Simulation summary

pristine Cu(111), surface Cu atom (bonded to 9 Cu, and to Al of the adsorbate; level with the adsorbate-free surface's top heavy atom; Cu-Cu 2.47 to 2.57 Å, Cu-adsorbate Al 2.83 Å) beside the adsorbed product of the step AlMe3 → AlMe2* + Me*, at a coverage of 1.14/nm² by PBEsol ΔSCF on r2SCAN+rVV10 geometries (remark: its lab check passed, but had no case like this; the product may have lower forms) => Cu 2p3/2 binding energy (referenced to the Fermi level, calibrated to one measured line) 932.62 eV, Cu 2p3/2 binding energy shift relative to the substrate peak -0.20 eV